{"compound": "a-Si3N4 with 4.3 NH2/nm² and 4.3 NH/nm²", "system": "bis(ethylcyclopentadienyl)ruthenium adsorbed on a full inhibitor layer of (3-aminopropyl)triethoxysilane (bound by APTES → SiC9H22NO3* + H*; 1.7 per nm²), less one molecule per cell,, 1.16 nm² cell, gas at 10 Pa", "method": "transition-state theory on rev-vdW-DF2//r²SCAN+rVV10", "remark": "not checked against measurements; one patch of a glass that a learned potential made; the slab has a lower form; with estimated vibrations", "log10 of the equilibrium site occupancy (fraction of sites) by the intact molecule at 250 °C, neglecting reactions": -4.9}
{"compound": "a-MoO3 with 4.1 OH/nm² (Mo native oxide model)", "system": "tricarbonyl(trimethylenemethane)ruthenium adsorbed on a full inhibitor layer of ethanol (bound by EtOH + OH* → C2H5O* + H2O; 3.4 per nm²), 1.46 nm² cell, gas at 10 Pa", "method": "transition-state theory on r²SCAN+rVV10", "remark": "not checked against measurements; one patch of a glass that a learned potential made; with estimated vibrations", "log10 of the equilibrium site occupancy (fraction of sites) by the intact molecule at 250 °C, neglecting reactions": -7.6}